Computed values

| Crystal | Symmetry | Functional | Result |
|---|---|---|---|
| rubidium potassium indium bromide (Rb₂K₃InBr₆) | C2/m | r2SCAN+rVV10 | In 5p orbital occupancy per atom 0.8; Br 4p orbital occupancy per atom 5.7; Br 4p-band center vs. VBM (occupied states) -1.76 eV |
| La4Al3Si | Pmm2 | r²SCAN | La 5d orbital occupancy per atom 2.1; occupied La 5d band centre relative to E_F -1.35 eV; La 4f orbital occupancy per atom 0.1; occupied La 4f band centre relative to E_F -1.06 eV; Al 3p orbital occupancy per atom 2.2; occupied Al 3p band centre relative to E_F -1.54 eV |
| FeInO3 | Pnma | r2SCAN+U | Fe 3d orbital occupancy per atom 5.6; Fe 3d-band center vs. VBM (occupied states) -5.68 eV; In 5s orbital occupancy per atom 0.6; In 5s-band center vs. VBM (occupied states) -5.25 eV; In 5p orbital occupancy per atom 0.7; In 5p-band center vs. VBM (occupied states) -3.65 eV |
| intermetallic LaPt₃Cu₂ | P6/mmm | r²SCAN | Cu 3d orbital occupancy per atom 9.7; occupied Cu 3d band centre relative to E_F -2.89 eV |
| Nd₄Ge₃S₁₂ | R3c | r²SCAN | Nd 5d orbital occupancy per atom 1.7; Ge 4s orbital occupancy per atom 1.2; Ge 4s-band center vs. VBM (occupied states) -9.91 eV; Ge 4p orbital occupancy per atom 2.2; S 3p orbital occupancy per atom 4.6; S 3p-band center vs. VBM (occupied states) -2.15 eV |
| C₁₀H₁₁F₄N₃O₆ | C2 | r2SCAN+rVV10 | C 2p orbital occupancy per atom 2.3; C 2p-band center vs. VBM (occupied states) -5.68 eV; H 1s orbital occupancy per atom 0.6; H 1s-band center vs. VBM (occupied states) -6.69 eV; O 2p orbital occupancy per atom 4.7; O 2p-band center vs. VBM (occupied states) -2.97 eV |
| cesium indium bromide (Cs₃In₂Br₉) | P6₃/mmc | r2SCAN+rVV10 | Cs 5p orbital occupancy per atom 6.0; Cs 5p-band center vs. VBM (occupied states) -6.53 eV; In 5s orbital occupancy per atom 0.9; In 5s-band center vs. VBM (occupied states) -5.47 eV; In 5p orbital occupancy per atom 1.5; Br 4p orbital occupancy per atom 5.5 |
| KCe(CO₃)(PO₄) | P2₁ | r²SCAN | K 3p orbital occupancy per atom 6.0; K 3p-band center vs. VBM (occupied states) -11.20 eV; Ce 5d orbital occupancy per atom 1.3; Ce 5d-band center vs. VBM (occupied states) -3.75 eV; Ce 4f orbital occupancy per atom 0.9; Ce 4f-band center vs. VBM (occupied states) -1.52 eV |
| ordered Hf₀.₂Ti₀.₈Rh | P4/mmm | r²SCAN | Hf 5d orbital occupancy per atom 2.9; occupied Hf 5d band centre relative to E_F -2.69 eV; Ti 3d orbital occupancy per atom 2.7; occupied Ti 3d band centre relative to E_F -2.95 eV; Rh 4d orbital occupancy per atom 8.3; occupied Rh 4d band centre relative to E_F -3.61 eV |
| La5Si2B8 | P4/mbm | r²SCAN | La 5d orbital occupancy per atom 2.0; occupied La 5d band centre relative to E_F -2.64 eV; La 4f orbital occupancy per atom 0.2; occupied La 4f band centre relative to E_F -1.78 eV; Si 3p orbital occupancy per atom 3.0; occupied Si 3p band centre relative to E_F -2.08 eV |
| zirconium iron silicide (Zr₂Fe₃Si) | P6₃/mmc | r²SCAN | Zr 4d orbital occupancy per atom 3.2; occupied Zr 4d band centre relative to E_F -2.32 eV; Fe 3d orbital occupancy per atom 6.8; occupied Fe 3d band centre relative to E_F -2.42 eV; Si 3p orbital occupancy per atom 3.2; occupied Si 3p band centre relative to E_F -3.70 eV |
| silver copper chloride (Ag₆CuCl₈) | P-1 | r2SCAN+U+rVV10 | Ag 4d orbital occupancy per atom 9.9; Ag 4d-band center vs. VBM (occupied states) -2.32 eV; Cu 3d orbital occupancy per atom 9.5; Cu 3d-band center vs. VBM (occupied states) -3.83 eV; Cl 3p orbital occupancy per atom 5.6; Cl 3p-band center vs. VBM (occupied states) -3.28 eV |
| RbK2MnCl6 | P21/c | r2SCAN+U+rVV10 | Cl 3p orbital occupancy per atom 5.6; Cl 3p-band center vs. VBM (occupied states) -1.77 eV |
| lithium iodide (LiI₇) | P-1 | r2SCAN+rVV10 | I 5p orbital occupancy per atom 5.1; I 5p-band center vs. VBM (occupied states) -1.88 eV |
| intermetallic BaPtBi | C2/m | r2SCAN+rVV10 | Bi 6p orbital occupancy per atom 4.0; occupied Bi 6p band centre relative to E_F -2.54 eV |
| La₂Co₂Si₂C | C2/m | r²SCAN | La 5d orbital occupancy per atom 2.2; La 4f orbital occupancy per atom 0.2; occupied La 4f band centre relative to E_F -1.96 eV; Co 3d orbital occupancy per atom 7.8; occupied Co 3d band centre relative to E_F -2.51 eV; Si 3p orbital occupancy per atom 2.9 |